First-principles data

We ran r2SCAN on the Mn-Co-Ga compound MnCoGa (I4mm) and found that its lowest plasma frequency of any direction is 5.75 eV, its highest plasma frequency of any direction is 5.96 eV, its plasma frequency along a is 5.75 eV, its plasma frequency along b is 5.75 eV, its plasma frequency along c is 5.96 eV and its root-mean-square Fermi velocity is 9.93 10⁵ m/s. We ran r2SCAN+D4 on Sc4SbTe3 (I4/mmm) and found that its lowest plasma frequency of any direction is 2.55 eV, its highest plasma frequency of any direction is 4.61 eV, its plasma frequency along a is 4.61 eV, its plasma frequency along b is 4.61 eV, its plasma frequency along c is 2.55 eV and its root-mean-square Fermi velocity is 5.32 10⁵ m/s. When Ta2AuAl3 (P63/mmc) is calculated with PBEsol, the lowest plasma frequency of any direction is 2.06 eV, the highest plasma frequency of any direction is 3.50 eV, the plasma frequency along a is 2.06 eV, the plasma frequency along b is 2.06 eV, the plasma frequency along c is 3.50 eV and the root-mean-square Fermi velocity is 4.07 10⁵ m/s. We ran r2SCAN on Y5Si3H (P63/mcm) and found that its lowest plasma frequency of any direction is 1.80 eV, its highest plasma frequency of any direction is 2.71 eV, its plasma frequency along a is 1.80 eV, its plasma frequency along b is 1.80 eV, its plasma frequency along c is 2.71 eV and its root-mean-square Fermi velocity is 2.86 10⁵ m/s. We ran r2SCAN on the bismuth cobalt oxide BiCo2O6 (P-31m) and found that its lowest plasma frequency of any direction is 1.65 eV, its highest plasma frequency of any direction is 2.78 eV, its plasma frequency along a is 1.65 eV, its plasma frequency along b is 1.65 eV, its plasma frequency along c is 2.78 eV and its root-mean-square Fermi velocity is 1.74 10⁵ m/s. We ran r2SCAN on the Sc-Ru-Ag compound Sc8RuAg2 (C2/m) and found that its lowest plasma frequency of any direction is 0.81 eV, its highest plasma frequency of any direction is 1.12 eV, its plasma frequency along a is 0.87 eV, its plasma frequency along b is 1.12 eV, its plasma frequency along c is 0.97 eV and its root-mean-square Fermi velocity is 1.76 10⁵ m/s. When FeSn2 (I4/mcm) is calculated with r2SCAN, the lowest plasma frequency of any direction is 2.51 eV, the highest plasma frequency of any direction is 2.92 eV, the plasma frequency along a is 2.92 eV, the plasma frequency along b is 2.92 eV, the plasma frequency along c is 2.51 eV and the root-mean-square Fermi velocity is 5.68 10⁵ m/s. We ran r2SCAN on the strontium bismuth oxide Sr7Bi3O2 (I4/mmm) and found that its lowest plasma frequency of any direction is 1.21 eV, its highest plasma frequency of any direction is 2.22 eV, its plasma frequency along a is 2.22 eV, its plasma frequency along b is 2.22 eV, its plasma frequency along c is 1.21 eV and its root-mean-square Fermi velocity is 3.55 10⁵ m/s. When the calcium yttrium iridium germanide Ca2YIr4Ge4 (I-42m) is calculated with r2SCAN, the lowest plasma frequency of any direction is 2.29 eV, the highest plasma frequency of any direction is 2.71 eV, the plasma frequency along a is 2.71 eV, the plasma frequency along b is 2.71 eV, the plasma frequency along c is 2.29 eV and the root-mean-square Fermi velocity is 4.23 10⁵ m/s.